Calculated properties

At the r2SCAN meta-GGA level, hexagonal Ga₄SiC₄ (space group P6₃mc, #186) shows an effective mass of electrons of 0.29 m_e.
According to r2SCAN+D3(BJ), triclinic C₄H₆N₄O₃S₂ (space group P-1, #2) (at 3 GPa) has an effective mass of electrons of 2.51 m_e.
According to MGGAC, tetragonal ZrSiS₄ (space group I4₁/a, #88) has an effective mass of electrons of 0.58 m_e.
At the HSE12s level, tetragonal Sc₄SnSb₂Se (space group I-42m, #121) (remark: doubtful) shows an effective mass of electrons of 1.17 m_e.
According to MS0, C2As2F12N2Te4 (space group P21/c) (at 0.5 GPa) (remark: doubtful) has an effective mass of electrons of 3.10 m_e.
According to r2SCAN meta-GGA, monoclinic aluminum niobate (+1.6% [010] uniaxial strain, lateral dimensions fixed) (remark: doubtful) has an effective mass of electrons of 1.36 m_e.
According to r2SCAN+rVV10, rhombohedral Be₂Mg₃Se₂Te₃ (space group R3m, #160) ((0001) in-plane biaxial strain of -1%) has an effective mass of electrons of 0.25 m_e.
According to DFT (PBEsol), monoclinic CsTlIn₂Cl₄ (space group P2/m, #10) (remark: doubtful) has an effective mass of electrons of 0.42 m_e.